| formula | system | functional | remark | result |
|---|---|---|---|---|
| clean W(110) | reaction C3H7O* + H2O → iPrOH + OH* at a full inhibitor layer of isopropanol (bound by iPrOH → C3H7O* + ½ H2; 4.0 per nm²), 1.48 nm² cell | r2SCAN+rVV10 | this method missed its lab check on layers' densities and losses; the top comes before the co-reactant splits | transition-state level, with the zero of energy at the separated reactants -0.28 eV |
| non-crystalline Al2O3 with 7.2 surface OH groups per square nanometer | reaction Ru(acac)2(CO)2 → Ru(acac)2(CO)* + CO (Ru(acac)2(CO)2 = bis(acetylacetonato)dicarbonylruthenium), 2.22 nm² cell, gas at 10 Pa | transition-state theory on ωB97M-V//r2SCAN+rVV10 | r2SCAN+rVV10 missed its lab check on sticking probabilities; a higher saddle may lie on the way; an unconfirmed saddle; an upper limit; one patch of a glass that a learned potential made; the slab has a lower form; with estimated vibrations | log10 of the net rate per site in s⁻¹ at 150 °C, ignoring competing reactions -3.9; log10 of the net rate per site in s⁻¹ at 250 °C, ignoring competing reactions -3.4; log10 of the net rate per site in s⁻¹ at 350 °C, ignoring competing reactions -3.3; log10 of the net rate per site in s⁻¹ at 450 °C, ignoring competing reactions -3.3 |
| clean Ru(0001) | reaction [C6H5S]* + Ru(EtCp)2 → EtCp* + [C6H5S]Ru(EtCp)* (Ru(EtCp)2 = bis(ethylcyclopentadienyl)ruthenium) at a full inhibitor layer of benzenethiol (bound by PhSH → C6H5S* + ½ H2; 1.9 per nm²), 1.57 nm² cell, gas at 10 Pa | transition-state theory on rev-vdW-DF2//r2SCAN+rVV10 | not checked against measurements; from a constrained structure, not a true saddle; the final products' energy is unknown; with estimated vibrations | log10 of the net rate per site in s⁻¹ at 150 °C, ignoring competing reactions -36.1; log10 of the net rate per site in s⁻¹ at 250 °C, ignoring competing reactions -29.5; log10 of the net rate per site in s⁻¹ at 350 °C, ignoring competing reactions -25.0 |
| non-crystalline SiO2 with 4.1 surface OH groups per square nanometer | reaction O-H* + Ru(PhEt)(Et-chd) → O-Ru(PhEt)(Et-chd·H)* (Ru(PhEt)(Et-chd) = (1-ethyl-1,4-cyclohexadiene)(ethylbenzene)ruthenium) at a full inhibitor layer of trimethoxy(propyl)silane (bound by Si(nPr)(OMe)3 + H* → SiC5H13O2* + CH4O; 2.8 per nm²), 1.45 nm² cell, gas at 10 Pa | transition-state theory on HSE06-D3(BJ)//r2SCAN+rVV10 | not checked against measurements; a structure isn't fully relaxed; from a constrained structure, not a true saddle; one patch of a glass that a learned potential made; the slab has a lower form; with estimated vibrations | log10 of the forward rate constant from the adsorbed state (s⁻¹) at 250 °C -48.8 |
| clean Cu(111) | reaction [C4H7O2]* + Ru(EtCp)2 → EtCp* + [C4H7O2]Ru(EtCp)* (Ru(EtCp)2 = bis(ethylcyclopentadienyl)ruthenium) at a full inhibitor layer of butanoic acid (bound by nPrCOOH → C4H7O2* + ½ H2; 6.1 per nm²), less one molecule per cell,, 1.48 nm² cell, gas at 10 Pa | transition-state theory on rev-vdW-DF2//r2SCAN+rVV10 | not checked against measurements; a surface atom is drawn up, over an unknown barrier; from a constrained structure, not a true saddle; with estimated vibrations | log10 of the forward rate constant from the adsorbed state (s⁻¹) at 250 °C -41.3 |
| non-crystalline HfO2 with 6.7 surface OH groups per square nanometer | reaction O-H* + SiH3(nBu) → O-SiH2(nBu)* + H2 (SiH3(nBu) = butylsilane), 1.19 nm² cell | rev-vdW-DF2//r2SCAN+rVV10 | not checked against measurements; one patch of a glass that a learned potential made | final-state energy with products adsorbed, relative to reactants at infinite separation -1.24 eV; ΔE_rxn (separated reactants → separated products) -1.16 eV; energy of the separated products relative to the separated reactants, with surface annealing -1.28 eV; energy of desorption of the volatile product 0.08 eV |
| amorphous MoO3 with 4.1 OH/nm² (model of the native oxide on Mo) | reaction [C5H5N]* + Ru(tmm)(CO)3 → [C5H5N]Ru(tmm)(CO)2* + CO (Ru(tmm)(CO)3 = tricarbonyl(trimethylenemethane)ruthenium) at a full inhibitor layer of pyridine (bound by pyridine → C5H4N* + H*; 2.0 per nm²), 1.46 nm² cell | rev-vdW-DF2//r2SCAN+rVV10 | not checked against measurements; a structure isn't fully relaxed; one patch of a glass that a learned potential made | final-state energy with products adsorbed, relative to reactants at infinite separation 1.09 eV |
| clean (100) surface of TiN | dicobalt hexacarbonyl tert-butylacetylene adsorbed, 1.16 nm² cell | r2SCAN+rVV10 | the adsorbed molecule has a nearly broken bond | supercell dipole moment change due to adsorption, positive when the positive end points to the vacuum -0.61 e Å; adsorption-induced work function change 0.89 eV; zero-point energy (ZPE) contribution to the adsorption energy -0.02 eV |
| native-oxide model for ruthenium consisting of a disordered RuO2 layer on Ru(0001) with 3.8 OH per square nanometre | reaction O-[C4H12NSi]* + Ru(EtCp)2 → O-Ru(EtCp)* + [C4H12NSi]EtCp (Ru(EtCp)2 = bis(ethylcyclopentadienyl)ruthenium) at a full inhibitor layer of bis(dimethylamino)dimethylsilane (bound by SiMe2(NMe2)2 + H* → SiC4H12N* + C2H7N; 1.9 per nm²), 1.57 nm² cell | optB88-vdW//r2SCAN+rVV10 | not checked against measurements; from a constrained structure, not a true saddle; its electronic state is in doubt; one patch of a glass that a learned potential made | transition-state level, with the zero of energy at the separated reactants 4.35 eV; E_TS − E_IS, with the adsorbed state as initial state (IS) 5.35 eV |
| bare Co(0001) | reaction Ru(tmm)(CO)3 → Ru(tmm)(CO)3* (between the inhibitors; Ru(tmm)(CO)3 = tricarbonyl(trimethylenemethane)ruthenium) at a full inhibitor layer of trimethoxy(propyl)silane (bound by Si(nPr)(OMe)3 → SiC6H15O3* + ½ H2; 1.4 per nm²), 1.47 nm² cell | rev-vdW-DF2//r2SCAN+rVV10 | not checked against measurements | final-state energy with products adsorbed, relative to reactants at infinite separation -2.17 eV |
| Mo(110) + (2×1)-O(3-fold hollow) at θ = 1/2 | bis(ethylcyclopentadienyl)ruthenium adsorbed on a full inhibitor layer of butanethiol (bound by BuSH → C4H9S* + ½ H2; 5.0 per nm²), less one molecule per cell,, 1.82 nm² cell | transition-state theory on optB88-vdW//r2SCAN+rVV10 | not checked against measurements; a better pose may have been missed; the reference layer relaxed to a lower form; with estimated vibrations | log10 of the molecular desorption rate constant in s⁻¹ at 150 °C 9.5; log10 of the molecular desorption rate constant in s⁻¹ at 250 °C 11.2; log10 of the molecular desorption rate constant in s⁻¹ at 350 °C 12.3 |
| Si(100)-(2×1), with one NH2 and one H on each dimer, and every NH2 on the same side of the row | reaction N-H* + MoOCl4 → N-MoOCl3* + HCl, 1.18 nm² cell | HSE06-D3(BJ)//r2SCAN+rVV10 | r2SCAN+rVV10 missed its lab check on barriers; the path was followed in a higher electronic state | transition-state level, with the zero of energy at the separated reactants -0.82 eV |
| amorphous Si3N4 with 4.3 NH2 and 4.3 NH per nm², carrying the product of N-H* + CoCp2 → N-Co(C5H5)* + CpH | reaction Co(C5H5)* + H2 → CoH* + CpH, 1.16 nm² cell, gas at 10 Pa | transition-state theory on ωB97M-V//r2SCAN+rVV10 | not checked against measurements; its edge-sharing tetrahedra may be unusually reactive; one patch of a glass that a learned potential made; the precursor's own reaction is doubtful; the reference surface relaxed to a lower form; the slab has a lower form | log10 k_r (reverse reaction, k_r in s⁻¹) at 250 °C 11.7; E_a,des of the gaseous product at 250 °C (Arrhenius) 0.80 eV; base-10 logarithm of the product desorption rate constant in s⁻¹ at 250 °C 9.6; log10 of the reactive sticking coefficient at 250 °C -11.9 |